formula; case; method; remark; result
low-cristobalite SiO₂ (101) facet terminated by single silanols at 4.9/nm²; "C atom (in C3H10NOSi; bonded to 3 H and Si) of the adsorbed product of the step O-SiMe2(NMe2)* + H2O → O-SiMe(NMe2)(OH)* + CH4 (earlier: SiMe2(NMe2)2 binds at O-H and loses NMe2 as HNMe2), adsorption density 0.61 nm⁻²"; r2SCAN ΔSCF on r2SCAN+rVV10 geometries; "not checked against measurements; the product may have lower forms"; "change in C 1s binding energy from that of C bonded to one Si and 3 H in bis(dimethylamino)dimethylsilane vapour 0.55 eV; initial-state component of the C 1s chemical shift with respect to C with one Si and 3 H neighbours in bis(dimethylamino)dimethylsilane vapour 0.89 eV; screening contribution to ΔBE(C 1s) relative to C bonded to 3 H and Si in gaseous (CH3)2Si[N(CH3)2]2 -0.34 eV"
Ru(0001), with a quarter layer of O in hcp hollows (2×2); "C atom (bonded to H and 2 C; one of 3 alike) of intact adsorbed MgCp2, coverage 0.99 per nm²"; r2SCAN ΔSCF on r2SCAN+rVV10 geometries; "not checked against measurements; partly dissociated, with a bond stretched by over 18%"; "core-level C 1s binding-energy shift (relative to C bonded to H, 2 C and Mg in gaseous MgCp2, after adding the adsorbate-free surface's work function) -1.07 eV; initial-state part of the C 1s shift (relative to C bonded to H, 2 C and Mg in gaseous MgCp2, after adding the adsorbate-free surface's work function) 1.08 eV; final-state (screening) part of the C 1s shift (relative to C bonded to H, 2 C and Mg in gaseous MgCp2, after adding the adsorbate-free surface's work function) -2.15 eV"